Calculated properties

Nb<sub>3</sub>Mo<sub>2</sub>Ru<sub>5</sub> [P4/mmm, no. 123]
functional: r2SCAN
average volume per atom: 15 Å^3/atom

CuPtNiGa [P4/nmm, no. 129]
functional: PBEsol
average volume per atom: 13 Å^3/atom

CuPt<sub>2</sub>IrAl<sub>4</sub> [Cmmm, no. 65]
functional: PBEsol
average volume per atom: 14 Å^3/atom

Ba<sub>2</sub>CaTe<sub>3</sub> [P-3m1, no. 164]
functional: HSE06
average volume per atom: 40 Å^3/atom